Simulation summary

According to r2SCAN, Zr8CN2 (C2/m) has a CIELAB lightness L* of 76, an a* of -1, a colour coordinate b* of 3 and a colour coordinate C* (CIELAB) of 3.
According to r2SCAN, ordered Hf0.5Zr0.5Ta2 (F-43m) has a CIELAB lightness L* of 79, an a* of -1, a colour coordinate b* of -5 and a colour coordinate C* (CIELAB) of 5.
At the r2SCAN level, HfZn12 (I4/mmm) shows a CIELAB lightness L* of 82, an a* of -1, a colour coordinate b* of -4 and a colour coordinate C* (CIELAB) of 4.
According to r2SCAN, ZrNb2Tc3 (P4/mmm) has a CIELAB lightness L* of 83, an a* of 0.00, a colour coordinate b* of 3 and a colour coordinate C* (CIELAB) of 3.
At the r2SCAN level, Mo2GaB (P63/mmc) shows a CIELAB lightness L* of 72, an a* of 0.00, a colour coordinate b* of -1 and a colour coordinate C* (CIELAB) of 1.
At the r2SCAN level, Sc2Mg2Ag2AuZn (P-4m2) shows a CIELAB lightness L* of 75, an a* of 5, a colour coordinate b* of 9 and a colour coordinate C* (CIELAB) of 11.
At the r2SCAN level, UHO (F-43m) shows a CIELAB lightness L* of 58, an a* of -15, a colour coordinate b* of 11 and a colour coordinate C* (CIELAB) of 19.
According to r2SCAN, Rh3Cu2Sb (P-3m1) has a CIELAB lightness L* of 78, an a* of 0.00, a colour coordinate b* of 3 and a colour coordinate C* (CIELAB) of 3.
At the r2SCAN level, MgTi3Rh4 (R-3m) shows a CIELAB lightness L* of 74, an a* of 0.00, a colour coordinate b* of -3 and a colour coordinate C* (CIELAB) of 3.
At the r2SCAN level, Mg3PtIn3 (P63/mmc) shows a CIELAB lightness L* of 88, an a* of 0.00, a colour coordinate b* of -3 and a colour coordinate C* (CIELAB) of 3.
According to r2SCAN, Sr2YPd4Ga3 (P-4m2) has a CIELAB lightness L* of 80, an a* of -3, a colour coordinate b* of 8 and a colour coordinate C* (CIELAB) of 9.
At the r2SCAN level, ScNiSn2 (Cmcm) shows a CIELAB lightness L* of 77, an a* of 1, a colour coordinate b* of -2 and a colour coordinate C* (CIELAB) of 2.
At the r2SCAN level, ErNi2P2 (I4/mmm) shows a CIELAB lightness L* of 72, an a* of 3, a colour coordinate b* of 0.00 and a colour coordinate C* (CIELAB) of 3.
According to r2SCAN, NbV2Ga (P4/mmm) has a CIELAB lightness L* of 80, an a* of -1, a colour coordinate b* of 7 and a colour coordinate C* (CIELAB) of 7.
According to r2SCAN, Y2RhAu (P4/mmm) has a CIELAB lightness L* of 71, an a* of -1, a colour coordinate b* of 9 and a colour coordinate C* (CIELAB) of 9.
At the r2SCAN level, La2Pt4Sn3Ge (P-4m2) shows a CIELAB lightness L* of 75, an a* of -1, a colour coordinate b* of 12 and a colour coordinate C* (CIELAB) of 12.
At the r2SCAN level, NbMn2B4 (Immm) shows a CIELAB lightness L* of 78, an a* of 1, a colour coordinate b* of 4 and a colour coordinate C* (CIELAB) of 4.
According to r2SCAN, Y4Ga12Ge (Im-3m) has a CIELAB lightness L* of 87, an a* of 1, a colour coordinate b* of 2 and a colour coordinate C* (CIELAB) of 3.
According to r2SCAN, Ca2PdCuSb2 (P-6m2) has a CIELAB lightness L* of 70, an a* of 2, a colour coordinate b* of -2 and a colour coordinate C* (CIELAB) of 2.
According to r2SCAN, MgHf2P3 (P-3m1) has a CIELAB lightness L* of 66, an a* of -3, a colour coordinate b* of -3 and a colour coordinate C* (CIELAB) of 4.
According to r2SCAN, MgIr4B4 (P42/n) has a CIELAB lightness L* of 71, an a* of 1, a colour coordinate b* of -1 and a colour coordinate C* (CIELAB) of 2.
According to r2SCAN, Sr2MgPd4P3 (P-4m2) has a CIELAB lightness L* of 76, an a* of -7, a colour coordinate b* of 22 and a colour coordinate C* (CIELAB) of 23.
According to r2SCAN, Na2Ca2Ta3O10 (I4/mmm) has a CIELAB lightness L* of 30, an a* of -3, a colour coordinate b* of -7 and a colour coordinate C* (CIELAB) of 7.
At the r2SCAN level, HfTi3C2S2 (P3m1) shows a CIELAB lightness L* of 72, an a* of 1, a colour coordinate b* of 11 and a colour coordinate C* (CIELAB) of 11.
At the r2SCAN level, La4PtAl12 (Im-3m) shows a CIELAB lightness L* of 82, an a* of 0.00, a colour coordinate b* of 0.00 and a colour coordinate C* (CIELAB) of 0.00.
At the r2SCAN level, CaNbVIr2 (I-4m2) shows a CIELAB lightness L* of 74, an a* of -4, a colour coordinate b* of 5 and a colour coordinate C* (CIELAB) of 6.
At the r2SCAN level, RhIr3 (Pm-3m) shows a CIELAB lightness L* of 90, an a* of 0.00, a colour coordinate b* of 0.00 and a colour coordinate C* (CIELAB) of 0.00.
At the r2SCAN level, La2Pd3Zn2 (C2/m) shows a CIELAB lightness L* of 75, an a* of 0.00, a colour coordinate b* of 3 and a colour coordinate C* (CIELAB) of 3.
At the r2SCAN level, Pd4AuB (C2/c) shows a CIELAB lightness L* of 81, an a* of 0.00, a colour coordinate b* of 6 and a colour coordinate C* (CIELAB) of 6.
According to r2SCAN, Mn4Co3Pt (Pmmm) has a CIELAB lightness L* of 75, an a* of -1, a colour coordinate b* of -6 and a colour coordinate C* (CIELAB) of 6.
At the r2SCAN level, PdCu4Ga (P-3m1) shows a CIELAB lightness L* of 84, an a* of 1, a colour coordinate b* of 13 and a colour coordinate C* (CIELAB) of 13.
At the r2SCAN level, Pd5In2Ge (Pbam) shows a CIELAB lightness L* of 79, an a* of 0.00, a colour coordinate b* of 7 and a colour coordinate C* (CIELAB) of 7.